Calculated properties

Q: What does GGA-PBEsol give for CaLa2Ni4Ga2 in C2/m, No. 12?
A: The N(E) within ~0.2 eV of EF is 0.635 states/eV per atom, the Hill shear modulus is 26.41 GPa, the Young's modulus (Voigt–Reuss–Hill average) is 71.81 GPa, the Poisson's ratio (Voigt–Reuss–Hill average) is 0.359, the longitudinal sound velocity vl (polycrystalline) is 4.197 km/s and the S-wave velocity of the polycrystalline material is 1.966 km/s.

Task: estimate the DFT-LDA result for a substitutional S impurity at the As site (S(As)) (site 1 of 2) in CaAsSe3 in P1, No. 1 (substitution level 1/6) (remark: doubtful: the moment doesn't fit the electron count, so bands are partly filled on this k-mesh).
Answer: net spin magnetic moment per cell 0.559 μB and maximum site-projected spin moment 0.160 μB

Q: What does MACE-MPA-0+D3(BJ) (machine-learned potential) give for the α-uranyl oxide (10-10) surface in P-3m1, No. 164 (9.8-Å-thick slab)?
A: The surface energy per unit area is 0.74 J m⁻².

Task: estimate the r²SCAN result for a neutral K vacancy (site 2 of 2) in K2CoSnO4 in I-4 (32-atom cell, from the pure elements).
Answer: formation enthalpy 2.55 eV

Task: estimate the mBEEF result for a substitutional Sb impurity at the Se site (Sb(Se)) in silver selenite in P21/c, No. 14 (substitution level 1/8) (remark: doubtful: it includes the strain energy of another functional's geometry).
Answer: substitution energy E_sub 0.09 eV

Task: estimate the GGA-PBEsol result for neutral Mo on the vanadium site (Mo(V)) in VMo4Ge3 in C2/c, No. 15 (32-atom host supercell).
Answer: N(E) within ~0.4 eV of EF 0.620 states/eV per atom

Q: What does HSE give for neutral In on the Co site (In(Co)) in Sc3CoIn2 in P4/mmm, No. 123 (24-atom host supercell)?
A: The N(E) within ~0.4 eV of EF is 0.364 states/eV per atom, the degree of spin polarisation around EF is 2.08 %, the net spin magnetic moment per cell is 1.879 μB and the maximum site-projected spin moment is 1.892 μB.

Q: What does GGA-PBEsol give for the La2AgP2O (110) surface in C2/m, No. 12 (4.0-Å-thick slab)?
A: The surface energy per unit area is 0.86 J m⁻².

Task: estimate the r²SCAN result for an ultrathin sheet of Hf2Zr2SnS10 in C2/m, No. 12 (2L).
Answer: electron affinity χ 5.56 eV

Task: estimate the DFT-LDA result for Mg4SeTe3 in Amm2, No. 38.
Answer: directional harmonic mean hole mass ⟨1/mh*⟩⁻¹ 0.445 mₑ

Task: estimate the HISS result for a neutral N vacancy (6-fold site) in Ca3MnN3 in Cmcm (56-atom cell).
Answer: calculated maximum bandgap in the neighbourhood of the Fermi energy 0.605 eV, calculated occupied-unoccupied gap 0.605 eV and maximum site-projected spin moment 3.023 μB

Task: estimate the WC result for a substitutional Ba impurity at the Y site (Ba(Y)) in yttrium hexaboride in Pm-3m, No. 221 (substitution level 1/4).
Answer: N(E) within ~0.4 eV of EF 0.115 states/eV per atom

Task: estimate the r2SCAN+SOC result for the Ta8Nb (110) surface in I4/mmm, No. 139 (7.0-Å-thick slab).
Answer: N(E) within ~0.2 eV of EF 1.401 states/eV per atom

Task: estimate the r2SCAN+D3(BJ) result for CsKHgTe in P4222, No. 93.
Answer: calculated bandgap energy 2.11 eV

Q: What does HSE give for a (001) slab of LaPdGe2 (thickness: approx. 9 Å)?
A: The calculated bandgap energy is 0.00 eV.

Task: estimate the PET-OMat-S (machine-learned potential) result for HfCo4As2 in P42/mnm.
Answer: bulk elastic modulus 176 GPa

Q: What does r2SCAN+SOC give for Sc8RuCu2 in C2/m, No. 12?
A: The N(E) within ~0.4 eV of EF is 0.721 states/eV per atom.

Task: estimate the HSE12s result for the neutral Au vacancy (V(Au)) in PtPd3Au2 in P4/mmm, No. 123 (24-atom host supercell).
Answer: N(E) within ~0.4 eV of EF 0.800 states/eV per atom

Task: estimate the GLLB-SC result for CdHg2Zn2S5 in Cm.
Answer: calculated bandgap energy 1.50 eV

Task: estimate the HSE result for the neutral Hf vacancy (V(Hf)) (13-fold site) in Hf5Se4 in I4/m, No. 87 (27-atom host supercell).
Answer: N(E) within ~0.4 eV of EF 0.428 states/eV per atom

Q: What does HISS+SOC give for Ag2TeI6 in P-31m, No. 162?
A: The calculated smallest valence-to-conduction band gap at the same k-point is 1.838 eV.

Q: What does N12 give for a neutral Rb vacancy in Rb2TcF6 in P-3m1 (27-atom cell) (remark: doubtful: the average over energy may be far from the value at the Fermi level itself, and can even change the other way)?
A: The N(E) within ~0.4 eV of EF is 0.965 states/eV per atom.

Q: What does rev-vdW-DF2 give for the (100) surface of TaPd2Cu in I4/mmm (7.7 Å film)?
A: The electron work function is 4.99 eV.

Task: estimate the GGA-PBEsol result for PdAu3Al4 in Cc, No. 9.
Answer: N(E) within ~0.4 eV of EF 0.202 states/eV per atom

Q: What does HSE give for a neutral Sc-on-Mg antisite in MgLa5Sc2 in I4mm (32-atom cell)?
A: The N(E) within ~0.4 eV of EF is 0.963 states/eV per atom.

Task: estimate the GGA-PBEsol result for a neutral Ni-on-In antisite in Ni8In2Bi in P4/mmm (44-atom cell).
Answer: N(E) within ~0.4 eV of EF 1.086 states/eV per atom, degree of spin polarisation around EF -14.94 %, net spin magnetic moment per cell 4.057 μB and maximum site-projected spin moment 0.599 μB

Task: estimate the HSE result for La4Pt2Pd6Al7Ni in P-42m, No. 111 (two solute atoms far from each other) (remark: doubtful: it includes the strain energy of another functional's geometry).
Answer: pair interaction energy E_int (negative values indicate attraction) -0.186 eV

Q: What does EAM (force field) give for the AgCuAl (010) surface in P21/m, No. 11 (11.0-Å-thick slab)?
A: The surface energy per unit area is 1.13 J m⁻².

Task: estimate the HISS result for S substituting for Se in a sheet of TeSe2 (1 in 24).
Answer: calculated maximum bandgap in the neighbourhood of the Fermi energy 1.064 eV and calculated occupied-unoccupied gap 1.064 eV

Task: estimate the DFT-LDA result for the (010) surface of Sn2Si5C in Cm (7.7 Å film) (remark: doubtful: it includes the strain energy of another functional's geometry).
Answer: surface energy per unit area 1.30 J m⁻²

Q: What does PBEsol+D3 give for the neutral Al vacancy (V(Al)) in GaAlP2 in P3m1, No. 156 (36-atom simulation cell, with respect to the elemental phases) (remark: doubtful: it includes the strain energy of another functional's geometry)?
A: The formation enthalpy is 5.06 eV.

Task: estimate the r2SCAN+rVV10 result for the Ta2NbVN4 (11-20) surface in P-6m2, No. 187 (4.3-Å-thick slab).
Answer: calculated bandgap energy 0.00 eV